| Compound | Case | Theory | Remark | BE(Ru 3d5/2) relative to the Fermi edge with single-line experimental calibration [eV] | Ruthenium 3d5/2 core-electron binding energy shift (ΔCEBE) from the same level in the substrate [eV] |
|---|---|---|---|---|---|
| O(2×2)/Ru(0001) surface with hcp-site O at 1/4 ML coverage | surface Ru atom (bonded to 9 Ru, and to I of the adsorbate; 1.2 Å below the adsorbate-free surface's top heavy atom) beside intact adsorbed HI, surface concentration Γ = 0.99 nm⁻² | RPBE ΔSCF on r2SCAN+rVV10 geometries | its lab check passed, but had no case like this; at best metastable, as a reacted form is lower | 279.62 | -0.37 |